Computed values

MS-B86bl predicts that V$_2$CrTi intermetallic in P4/mmm, tetragonal has a theoretical band gap E$_g$ of 0.00 eV. GFN1-xTB (tight binding) predicts that Ga$_3$Al$_2$As$_4$Sb in Cm, monoclinic has a mean atomic volume of 23.9 Å^3/atom. DFT-PBEsol gives ZrRuMnAl in F-43m (+0.8% uniaxial strain along [001]) an orbital part of the moment on the most strongly magnetic element of 0.072 μ_B, an energy difference ΔE with respect to the unstrained lattice of 0.469 meV per atom and a σ$_{uniaxial}$ (tensile > 0) of 1.289 GPa. PET-OMAD-S (machine-learned potential) predicts that ZrNbCAs in P-3m1 (+2.4% biaxial strain in the (10-10) plane) has a mean atomic volume of 15.4 Å^3/atom. DD-RSH-CAM predicts that CuC$_2$N$_3$ in Cmcm, orthorhombic (+2.4% shear strain between [001] and [100]) has a strong-absorption edge at α = 10 × 10⁴ cm⁻¹ of 5.106 eV, a reflectance R at λ = 589 nm of 10.73 %, a refractive index n (λ = 589 nm) of 1.974, an optical extinction coefficient at a wavelength of 589 nm of 0.000, a refractive index n (λ = 193 nm) of 2.195 and an optical extinction coefficient at a wavelength of 193 nm of 0.958. SevenNet-0 (machine-learned potential) predicts that the scandium chromium carbide ScCr$_4$C$_4$ in I4/m, tetragonal has an elastic constant C$_{44}$ of 73.34 GPa, a ν$_{VRH}$ of 0.329, a longitudinal wave speed c$_L$ in a polycrystal of 6.524 km s⁻¹, an aggregate shear-wave velocity V$_S$ of 3.294 km s⁻¹ and an elastic-constant Debye temperature T$_D$ of 507.5 K. DFT-PBEsol gives Pd$_2$Co$_3$In$_2$ intermetallic in C2/m, monoclinic a longitudinal wave speed c$_L$ in a polycrystal of 4.422 km s⁻¹, an aggregate shear-wave velocity V$_S$ of 1.904 km s⁻¹ and an elastic-constant Debye temperature T$_D$ of 263.5 K. MS2 predicts that the titanium molybdenum tantalum carbide TiMoTaC$_3$ in P3m1, trigonal has a density of states within about 0.2 eV of the Fermi energy of 0.398 states/eV per atom. DFT-PBEsol gives Hg2SiTe4 in P1 a theoretical band gap E$_g$ of 0.40 eV. DFT-PBEsol predicts that the sodium lithium tantalum oxide NaLi$_3$Ta$_4$O$_{12}$ in Im$\bar{3}$, cubic has a lowest optical phonon frequency at Γ (imaginary shown as negative) of 62.45 1/cm, an ε$_∞$ (isotropic average) of 5.526, a mean long-wavelength refractive index of 2.351 and a birefringence (n$_e$ − n$_o$) of 0.000. DFT-PBEsol predicts that TiSiC$_2$ in P6$_3$mc, hexagonal (remark: doubtful) has a static dielectric constant of 19.5. OFR2 predicts that FeGaO4 in I41md has a largest single-site spin moment (m$_{max}$) of 2.112 μ_B.